r2SCAN+rVV10 run on hydroxylated bixbyite Y₂O₃(111) surface with 3.1 bridging OH groups per nm², surface Y atom (bonded to 5 O, and to N of the adsorbate; 1.3 Å below the adsorbate-free surface's top heavy atom; one of 2 alike) beside the adsorbed product of the step O-H* + Ti(NMe2)4 → O-Ti(NMe2)3* + HNMe2, 0.52 nm⁻² coverage (remark: the product may have lower forms) finished: minimum Y–O bond length = 2.19 Å, length of the longest yttrium–oxygen bond = 2.33 Å, Y–N bond length to the adsorbate = 2.68 Å